Task: estimate the scalar-relativistic PBE0 result for an isolated pair of neutral I and Os atoms (lowest electronic state found, classical scattering by the repulsive part of the potential, by centre-of-mass energy) (remark: not checked against measurements).
Answer: diffusion cross section at 100 eV 5.77 Å², diffusion cross section at 300 eV 3.80 Å², diffusion cross section at 1000 eV 2.19 Å² and diffusion cross section at 3000 eV 1.23 Å²

Task: estimate the scalar-relativistic CCSD(T) result for a free pair of neutral sodium and tellurium atoms (energies in the center-of-mass system, classical scattering by the repulsive branch of the lowest state identified) (remark: not checked against measurements).
Answer: diffusion cross section at 100 eV 3.65 Å², diffusion cross section at 300 eV 2.21 Å² and diffusion cross section at 1000 eV 1.10 Å²